Relaxed structures from a DFT study of CO adsorbed on amorphous Si3N4 with 4.3 F and 4.3 NH per nm²

They can include metastable forms and reference structures, such as a clean host or a free molecule. Learned potentials proposed many of the starting structures, and made any amorphous part.

A slab (CF5H18N41OSi31), relaxed in r2SCAN+rVV10 with the first 39 atoms held:
97
Lattice="10.7284 0 0 0.5929 10.8538 0 0 0 26" pbc="T T F"
H 2.188 4.547 5
H 5.754 2.33 5.18
H 10.494 4.261 5.169
H 3.997 7.335 5.398
H 6.981 8.052 5.417
H 3.483 2.948 5.589
H 6.258 10.457 5.727
H 5.228 4.859 5.786
Si 1.007 4.577 5.898
H 1.956 8.568 6.009
H 10.335 1.802 6.179
N 3.734 6.919 6.282
Si 5.192 1.868 6.478
N 3.711 2.662 6.536
N 8.811 6.255 6.483
H 2.967 10.382 6.474
N 5.474 0.144 6.553
H 8.732 0.884 6.606
H 11.187 8.916 6.608
N 0.959 6.191 6.706
Si 7.428 7.49 6.714
N 8.138 0.096 6.828
Si 4.791 5.75 6.882
Si 2.231 7.385 6.867
N 10.335 8.554 7.019
N 1.193 3.546 7.276
Si 10.277 6.88 7.401
N 3.258 10.443 7.433
Si 10.619 2.415 7.501
N 6.178 6.616 7.522
Si 6.697 0.455 7.707
N 6.376 2.136 7.84
Si 2.889 3.427 7.774
Si 9.291 9.658 7.783
Si 8.696 4.95 7.914
N 7.897 8.588 7.904
N 9.094 3.269 7.985
N 3.942 4.813 8.137
N 2.371 7.853 8.543
Si 2.267 0.8 8.616
N 0.542 1.138 8.56
Si 3.481 9.264 8.637
Si 7.495 3.033 8.816
N 9.793 5.96 8.791
N 7.269 4.739 8.883
N 3.085 2.27 9.002
N 4.981 8.645 9.028
Si 6.64 8.918 9.037
Si 6.419 6.199 9.211
N 7.106 10.532 9.347
N 9.646 10.51 9.314
Si 3.924 5.096 9.827
N 3.423 10.566 9.809
Si 10.527 0.253 9.893
Si 1.954 7.072 10.109
N 7.055 7.579 10.069
N 5.006 6.295 10.234
N 2.297 5.341 10.284
N 7.786 2.449 10.418
Si 10.016 5.752 10.46
Si 8.428 10.326 10.517
Si 3.658 2.458 10.632
N 4.647 3.804 10.641
Si 4.688 7.946 10.631
N 0.96 9.677 10.622
N 11.095 7.055 10.743
N 10.495 4.109 10.826
N 3.026 7.998 11.143
N 4.747 1.268 11.218
Si 9.423 2.742 11.231
N 10.481 1.358 11.254
Si 1.427 4.243 11.343
Si 4.371 10.709 11.266
Si 10.635 8.566 11.443
N 8.952 8.857 11.378
Si 6.464 1.749 11.485
N 8.704 6.022 11.535
Si 7.917 7.51 11.507
N 2.208 2.71 11.568
H 4.977 4.095 11.556
N 5.268 9.273 11.618
N 7.377 0.383 11.887
Si 2.128 9.362 11.865
Si 1.271 1.399 12.211
H 8.628 5.402 12.33
N 2.927 10.844 12.313
H 5.503 9.123 12.591
F 6.31 2.775 12.691
F 8.977 3.045 12.729
F 1.392 4.937 12.782
F 7.026 7.558 12.835
H 8.002 10.771 12.78
N 0.859 8.785 12.881
O 4.373 5.561 13.473
H 0.964 8.107 13.622
F 0.797 1.781 13.668
C 3.919 6.499 13.902

A slab (CF5H18N41OSi31), relaxed in r2SCAN+rVV10 with the first 39 atoms held:
97
Lattice="10.7284 0 0 0.5929 10.8538 0 0 0 26" pbc="T T F"
H 2.188 4.547 5
H 5.754 2.33 5.18
H 10.494 4.261 5.169
H 3.997 7.335 5.398
H 6.981 8.052 5.417
H 3.483 2.948 5.589
H 6.258 10.457 5.727
H 5.228 4.859 5.786
Si 1.007 4.577 5.898
H 1.956 8.568 6.009
H 10.335 1.802 6.179
N 3.734 6.919 6.282
Si 5.192 1.868 6.478
N 3.711 2.662 6.536
N 8.811 6.255 6.483
H 2.967 10.382 6.474
N 5.474 0.144 6.553
H 8.732 0.884 6.606
H 11.187 8.916 6.608
N 0.959 6.191 6.706
Si 7.428 7.49 6.714
N 8.138 0.096 6.828
Si 4.791 5.75 6.882
Si 2.231 7.385 6.867
N 10.335 8.554 7.019
N 1.193 3.546 7.276
Si 10.277 6.88 7.401
N 3.258 10.443 7.433
Si 10.619 2.415 7.501
N 6.178 6.616 7.522
Si 6.697 0.455 7.707
N 6.376 2.136 7.84
Si 2.889 3.427 7.774
Si 9.291 9.658 7.783
Si 8.696 4.95 7.914
N 7.897 8.588 7.904
N 9.094 3.269 7.985
N 3.942 4.813 8.137
N 2.371 7.853 8.543
Si 2.267 0.798 8.618
N 0.542 1.138 8.562
Si 3.483 9.262 8.636
Si 7.495 3.035 8.816
N 9.794 5.959 8.792
N 7.268 4.741 8.88
N 3.084 2.27 9.002
N 4.98 8.637 9.025
Si 6.638 8.919 9.038
Si 6.421 6.2 9.211
N 7.105 10.533 9.35
N 9.644 10.504 9.313
Si 3.926 5.095 9.827
N 3.426 10.564 9.809
Si 10.523 0.251 9.891
Si 1.959 7.068 10.108
N 7.055 7.581 10.073
N 5.01 6.291 10.239
N 2.298 5.337 10.281
N 7.785 2.463 10.421
Si 10.018 5.751 10.46
Si 8.425 10.313 10.521
Si 3.657 2.456 10.632
N 4.646 3.802 10.643
Si 4.691 7.943 10.637
N 0.962 9.678 10.622
N 11.101 7.049 10.745
N 10.496 4.108 10.832
N 3.029 7.995 11.144
N 4.747 1.269 11.214
Si 9.421 2.744 11.228
N 10.474 1.354 11.255
Si 1.429 4.243 11.345
Si 4.375 10.708 11.267
Si 10.643 8.561 11.439
N 8.965 8.849 11.373
Si 6.465 1.739 11.481
N 8.706 6.019 11.534
Si 7.923 7.509 11.509
N 2.206 2.708 11.567
H 4.989 4.09 11.553
N 5.266 9.274 11.612
N 7.334 0.347 11.879
Si 2.134 9.361 11.859
Si 1.269 1.396 12.206
H 8.632 5.401 12.331
N 2.927 10.844 12.312
H 5.607 9.152 12.556
F 6.322 2.756 12.698
F 8.979 3.026 12.734
H 7.652 0.08 12.802
F 1.401 4.935 12.784
F 7.035 7.562 12.837
N 0.865 8.781 12.881
H 0.977 8.08 13.6
F 0.789 1.772 13.666
C 9.644 10.774 14.667
O 10.359 10.778 15.535
